Simulation summary

hydroxylated monoclinic HfO2(001), with 7.6 bridging OH per nm², reaction O-HfCl3* + H2O → O-HfCl2(OH)* + HCl (co-reactant's ligand exchange; following O-H* + HfCl4 → O-HfCl3* + HCl; the grafted Hf is bonded to two O and one OH of the surface; one surface proton has also moved), 1.06 nm² cell | r2SCAN+rVV10 | Hf-O bond length of the newly formed bond in the product 1.91 Å
pristine Ru(0001), Cl atom (in Cl4W; bonded to W, and to Ru of the surface; one of 3 alike) of the adsorbed product of the step WCl5 → WCl4* + Cl*, surface coverage 0.99 nm⁻² | RPBE ΔSCF on r2SCAN+rVV10 geometries (remark: not checked against measurements; the product may have lower forms) | Cl 2p3/2 binding energy shift relative to Cl bonded to H in gas-phase HCl (work function of the adsorbate-free surface added) -3.61 eV
Zr(OH)2⁻ + O dissociation channel of electron attachment to an isolated ZrO(OH)2 molecule | r2SCAN-D4//ωB97X-D3(BJ) (remark: not checked against measurements) | thermochemical threshold E_th(0 K) 7.09 eV
silicon in Fd-3m, no. 227, nickel interstitial at the Lomer edge dislocation, Burgers vector 1/2⟨110⟩, line along ⟨110⟩, glide plane (001), core structure: 5/7 ring, one defect per 15.4 Å of line | HSE06 on r2SCAN geometries (remark: the same calculation in r2SCAN missed its lab check; the crystal between the cell's cores is strongly sheared) | segregation energy to the dislocation for charge state 0, sign chosen so that positive means attraction 0.42 eV
non-crystalline In–Ga–Zn oxide with [In]:[Ga]:[Zn] = 4:2:3, O atom (bonded to 1 In, 1 Ga and 1 Zn at 1.83 to 2.21 Å) (the higher in coupling of 2 such), defect-free, melt-quenched sample 3 | r2SCAN (remark: such values missed their lab check; a learned potential made the glass) | ¹⁷O NMR quadrupolar coupling parameter C_Q 5.78 MHz | η (EFG) 0.32
a-Si3N4 slab terminated by NH2 (4.3 nm⁻²) and NH (4.3 nm⁻²), full inhibitor layer of ethanethiol (bound by EtSH + NH2* → C2H5S* + NH3), surface cell area 1.16 nm², 3.4 molecules nm⁻² | r2SCAN+rVV10 (remark: this method missed its lab check on layers' densities and losses; one patch of a glass that a learned potential made; the slab has a lower form; this layer may not form) | average reaction energy per molecule -0.19 eV | reaction energy for returning the most weakly bound molecule to the layer -0.11 eV
gas-phase dissociative ionization e⁻ + IrCp(CO)(py) → IrCp(py) + CO⁺ + 2 e⁻, py: pyridine | r2SCAN-D4//ωB97X-D3(BJ) (remark: not checked against measurements) | thermochemical threshold E_th(0 K) 15.46 eV
NiTiAs in Pnma, no. 62, relaxed using the r2SCAN functional, b the shortest axis and c the longest | PBEsol + Boltzmann transport with a constant relaxation time (remark: the same calculation in r2SCAN missed its lab check on Hall coefficients for a constant mean free path; a component's sign depends on the scattering that is assumed) | ordinary Hall coefficient R_0 at 295 K in a weak field parallel to a (negative for electron-like carriers) 0.778 ×10⁻¹⁰ m³/C | ordinary Hall effect (OHE) coefficient in a weak b-axis magnetic field at 295 K (negative for electrons) -0.860 ×10⁻¹⁰ m³/C | weak-field ordinary Hall constant at 295 K for a c-axis field (positive if hole-like) -0.658 ×10⁻¹⁰ m³/C | ordinary ⟨R_H⟩ (295 K, B → 0, orientation average) -0.247 ×10⁻¹⁰ m³/C
H2 on Ir(111) with 5.8 preadsorbed CO per nm², slab area 1.03 × 10⁻¹⁴ cm² per cell | rev-vdW-DF2 | r(H–H) within the adsorbate 0.75 Å
Si–Ge bond cleavage in SiH(GeH3)(OH)-GeH3 (a cluster model of SiGe) by HF2⁻ in aqueous solution, with 3 extra explicit water molecules and 1 M etchant, via an associative route | LC-ωPBE-D3(BJ)/SMD//B3LYP-D4 (remark: this method missed its lab check) | free energy of the third intermediate, with the bond cleaved and a new group attached to the centre, with respect to the isolated reactants at 25 °C 60.9 kJ/mol | Gibbs energy ΔG of the post-reactive complex relative to the reactants at infinite separation (25 °C) -75.5 kJ/mol
amorphous InGaZnO4 with a low mass density of 4.75 g cm⁻³, H atom (neighbours In at 1.75 Å (which has 4 O); nearest O at 2.77 and 2.84 Å) at interstitial H (charge -1; as H on metal; nearest metals In at 1.7 Å, Ga at 2.8 Å, Ga at 3.5 Å and Zn at 3.7 Å) | r2SCAN (remark: such values missed their lab check, which had only other elements; a learned potential made the glass; usually not the lowest form at this charge) | C_Q (e²qQ/h) of ²H 0.054 MHz | η (EFG) 0.06
rhodium aluminide in Pm-3m, no. 221, free-standing [111] NW (diameter 0.57 nm), modeled as a periodic Al5Rh5 cell of 10 atoms | PBEsol on rescaled r2SCAN geometries (remark: this method missed its lab check on elements' work functions; counted from a Fermi level inside its gap) | workfunction ϕ 4.52 eV
single-atom K on a free-standing graphene monolayer with a C divacancy | rev-vdW-DF2 on r2SCAN+rVV10 geometries (remark: not checked against measurements) | activation energy for penetration of the sheet from the site where it lands 7.14 eV
incorporated water (one molecule, as H2O or two hydroxyls) in amorphous In-Ga-Zn-O with [In]:[Ga]:[Zn] = 1:3:2, at a site beside a void where it rests at charge 0 as two hydroxyls, with O bonded to Ga at 1.94 Å, In at 2.32 Å, and O bonded to Ga at 1.89 Å, In at 2.17 Å, Fermi level at the conduction band minimum, against water vapour | HSE06 (relaxed in HSE06) (remark: a learned potential made the glass; not checked against measurements, and a related check on crystals missed; without dispersion; one site in one model) | formation energy at charge 0 -0.43 eV
single bismuth atom adsorbed on a suspended GaSe monolayer | r2SCAN+rVV10 (remark: not checked against measurements) | binding energy of the free neutral atom to the sheet (positive if bound) 0.24 eV
dissociation of cyclo[C(CH2CH3)(SiH3)CHCHCHCH]* into cyclo[C(CH2CH3)(SiH2)CHCHCHCH]* and H* on the Ru/Si-terminated (110) slab of CsCl-type RuSi | optB88-vdW//rev-vdW-DF2 (remark: not checked against measurements) | ΔE_r (each adsorbed species calculated separately) -0.04 eV